According to MEAM (force field), Ni3Fe2Mn5 in P4/mmm has an elastic stiffness constant C11 of 129.5 GPa, an elastic stiffness constant C12 of 185.1 GPa, an elastic stiffness constant C13 of 140.2 GPa, an elastic stiffness constant C33 of 192.5 GPa and an elastic stiffness constant C44 of 97.16 GPa.
At the LDA+U level, TiMnO3 in R3c (at 2.5 GPa) shows a magnetic moment per atom of 0.0 μ_B/atom.
According to HSE06, TaGeSe2 in P63/mmc has a theoretical energy band gap of 0.0 eV.
At the HSE06 level, LuNiGa5 in P4/mmm (+4.5% biaxial strain in the (001) plane) shows a near-Fermi-level density of states (DOS, window half-width ≈ 0.2 eV) of 0.343 states/eV per atom, an elastic strain energy of 34.89 meV/atom and an average in-plane normal stress (+ tensile, − compressive) of 6.668 GPa.
According to PBEsol, BiMg5Ga2 in I4/mmm has a V/N of 21 Å3/atom.
At the SG4 level, Mo15Ru in Pm-3m (on the lattice of Ta15Ru) shows a near-Fermi-level density of states (DOS, window half-width ≈ 0.4 eV) of 0.905 states/eV per atom.
According to HSE06, Au2MgSiTe4 in I-42m has a theoretical lowest direct band-gap energy E_dir of 0.704 eV.
According to MACE-MPA-0 (machine-learned potential), PbCu2GeS2Se2 in C2 has an enthalpy of formation of -0.3 eV atom⁻¹.